{"compound": "SnGe7Se8", "space_group": "Cm, #8", "system": "+0.8% biaxial strain in the (001) plane", "method": "r²SCAN+rVV10", "V/N [Å³/atom]": 24.5}
{"compound": "Ag2CuSn", "space_group": "P-6m2, #187", "system": "at 12 GPa", "method": "DFT-PBEsol", "V/N [Å³/atom]": 15.9}
{"compound": "high quartz (SiO2)", "system": "+1.6% biaxial strain in the (0001) plane, other dimensions held", "method": "HSE06@PBE", "calculated bandgap [eV]": 7.30, "expt.": "unstrained SiO2 (phase not stated): band gap 8.8 eV"}
{"compound": "InGaAl2O6", "space_group": "Cm", "system": "-0.75% biaxial strain in the (010) plane", "method": "DFT-PBEsol", "cell length a [Å]": 12.23, "b lattice parameter [Å]": 3.083, "unit-cell edge length c [Å]": 5.850, "ρ_calc [g/cm3]": 5.176, "nearest-neighbor distance averaged over all atoms [Å]": 1.844, "distance from aluminum to the closest atom in its first coordination shell [Å]": 1.762}
{"compound": "GaAlP2", "space_group": "P3m1", "system": "at 8 GPa", "method": "DFT-PBEsol", "lowest optical-branch frequency at the BZ center (negative for an imaginary mode) [1/cm]": 62.60}
{"compound": "CaMgCuO3", "space_group": "Imm2, #44", "method": "MACE-MPA-0 (machine-learned potential)", "formation energy [eV per atom]": -2.05}
{"compound": "HfWO5", "space_group": "Pmn2_1, #31", "method": "DFT-PBEsol", "cell length a [Å]": 3.835, "b lattice parameter [Å]": 3.903, "unit-cell edge length c [Å]": 13.21, "ρ_calc [g/cm3]": 7.430, "nearest-neighbor distance averaged over all atoms [Å]": 1.893, "distance from tungsten to the closest atom in its first coordination shell [Å]": 1.782}
{"compound": "LaTaO4", "space_group": "P-4m2", "method": "DFT-PBE", "calculated lowest direct bandgap [eV]": 2.781}
{"compound": "Ru2Cl3Br3", "space_group": "Amm2, #38", "system": "+2.4% biaxial strain in the (001) plane, other dimensions held", "method": "r²SCAN+rVV10", "electronic DOS in a window of about ±0.2 eV centered on the Fermi energy [states/eV per atom]": 0.788}
{"compound": "ZrSnSe4", "system": "2D slab", "method": "DFT-HSE06", "remark": "doubtful: this k-mesh is coarse for a metal", "electron work function [eV]": 6.12}
{"compound": "Al4P3As", "space_group": "I-42m, #121", "method": "DFT-PBEsol", "hole effective mass (harmonic mean over directions) [m₀]": 0.318, "Hill shear modulus [GPa]": 44.08, "Young's modulus E in the Hill approximation [GPa]": 112.4, "elastic stiffness constant C11 [GPa]": 122.8, "elastic stiffness constant C12 [GPa]": 63.29}
{"compound": "Ni3Cu3Sn2", "space_group": "Pmm2, #25", "method": "MACE-MPA-0 (machine-learned potential)", "lowest optical-branch frequency at the BZ center (negative for an imaginary mode) [1/cm]": 94.62}
{"compound": "Pb2HfZrO6", "space_group": "Fm-3m, #225", "method": "rSCAN", "effective mass of electrons [m₀]": 0.28}
{"compound": "ω-Ti", "system": "+3% biaxial strain in the (10-10) plane", "method": "DFT (LDA)", "electronic DOS in a window of about ±0.2 eV centered on the Fermi energy [states/eV per atom]": 1.011, "strain energy per atom [meV atom⁻¹]": 19.75, "direction-averaged in-plane stress σ_ip (positive for tension) [GPa]": 6.594}
{"compound": "BaSrZr2O6", "space_group": "Pmm2, #25", "method": "DFT-PBEsol", "remark": "without LO-TO splitting", "highest-frequency Γ mode without LO–TO splitting [1/cm]": 752}
{"compound": "HfMo5N6", "space_group": "P-6m2, #187", "method": "DFT-PBEsol", "formation energy [eV per atom]": -0.56}
{"compound": "Ag6AsPO8", "space_group": "P23, #195", "system": "at 12 GPa", "method": "DFT-PBE", "V/N [Å³/atom]": 13.2}
{"compound": "rock-salt NaBr", "space_group": "Fm-3m", "system": "at 1.5 GPa", "method": "LDA+SOC", "hole effective mass (harmonic mean over directions) [m₀]": 0.829}
{"compound": "SnSi2O6", "space_group": "C222, #21", "method": "HSE06@PBE", "calculated bandgap [eV]": 4.99}
{"compound": "SrCaZr2O6", "space_group": "Imm2, #44", "method": "rigid-ion Morse (force field)", "K_0 [GPa]": 174}
{"compound": "ScZrIr4", "space_group": "F-43m, #216", "method": "PET-OMat-S (machine-learned potential)", "K_0 [GPa]": 226}
{"compound": "Zr2SSe2Te", "space_group": "P3m1", "method": "rVV10", "ρ_calc [g/cm3]": 5.186, "nearest-neighbor distance averaged over all atoms [Å]": 2.731, "cell length a [Å]": 3.758, "unit-cell edge length c [Å]": 13.09, "mean first-shell distance at the Zr site [Å]": 2.693}
{"compound": "CdInAlO4", "space_group": "R3m, #160", "system": "-1% uniaxial strain along [0001]", "method": "DFT-PBE", "remark": "doubtful: the differences between the cells may be largely numerical noise or rounding", "effective mass of electrons [m₀]": 0.21}
{"compound": "WTiMo2Te8", "space_group": "Pmm2", "method": "rVV10", "cell length a [Å]": 3.633, "b lattice parameter [Å]": 14.03, "unit-cell edge length c [Å]": 6.331, "ρ_calc [g/cm3]": 7.434, "nearest-neighbor distance averaged over all atoms [Å]": 2.772}